Calculated properties

formula, space group, case, theory, remark, result
zinc tin antimonide, I-42d, "vanadium substitutional on Sn, in the growth that favours it most", r²SCAN+rVV10 with HSE06 band edges, further charges may be stable, formation energy with Fermi level in mid gap 1.22 eV
Y2O3, -, "Al migration by the vacancy mechanism, bixbyite, on Y's site, paired with a vacancy of Y, charge -3", RPA+ on r²SCAN's orbitals, this method missed its lab check, migration barrier (in all three dimensions) 2.31 eV
cubic diamond (carbon), -, nearest-neighbor Ge(C)–H(i) pair, HSE06, -, binding energy (positive if they attract) (Fermi level at the valence band's top) 0.27 eV; binding energy (positive if they attract) (Fermi level at the conduction band's bottom) -0.32 eV
Sn5(BF4)F9, P21/c, "V(F) center, site 4e at 0.12 0.02 0.5", DD-RSH-CAM, further charges may be stable, transition level above valence band (+1/0) 4.02 eV; transition level below conduction band (+1/0) 2.46 eV; transition level above valence band (0/-1) 4.21 eV; transition level below conduction band (0/-1) 2.27 eV
Sr4HfO6(10-11) slab, R-3c, "top layer Sr, then O and, on the other side, top layer O, then 2 Sr", r2SCAN, -, mean surface energy 1.02 J/m²; filled surface states above valence top 0.35 eV; empty surface states below conduction bottom 1.29 eV; mean tensile surface stress averaged over directions 0.7 N/m
α-quartz GeO2, P3121, Ga on Ge's site, r²SCAN with HSE06 band edges, -, zero phonon line (electron capture at charge 0) 3.23 eV; relaxation energy (electron capture at charge 0) 1.24 eV; mean phonon energy (electron capture at charge 0) 59 meV; lower bound on the Huang Rhys factor (electron capture at charge 0) 21.0; classical barrier to nonradiative capture (electron capture at charge 0) 0.80 eV; emission peak if radiative (electron capture at charge 0) 1.99 eV
silver thioarsenate(100) slab, P-43n, "top layer half a layer of Ag, then 2 S, from the bulk band edges", r2SCAN, -, ionization energy 5.47 eV
strontium nitride fluoride, Fd-3m, "S(F) center, in the growth that favours it most", r²SCAN with HSE06 band edges, further charges may be stable, formation energy with Fermi level at valence band top (charge 0) 1.64 eV; formation energy with Fermi level at valence band top (charge -1) 2.42 eV
luzonite Ga3AlAs4, P-43m, "C on As's site, in the growth that favours it most", r²SCAN with HSE06 band edges, -, formation energy with Fermi level at valence band top (charge 0) 2.13 eV; formation energy with Fermi level at valence band top (charge -1) 2.17 eV
SRO(10-11) slab, R-3c, "top layer half a layer of Ru, then O", r2SCAN, -, moment within spheres of topmost atoms (Ru) 0.51 μB
La2ScCrS6(001) slab, P21/c, "top layer half a layer of La2S2, then 2 S, ScCr, 2 S and La2S2, from the bulk band edges", HSE06, -, ionization energy 5.27 eV
Al2O3, Pbcn, Be on Al's site, r²SCAN with HSE06 band edges, further charges may be stable, emission width at 300 K (electron capture at charge 0) 0.85 eV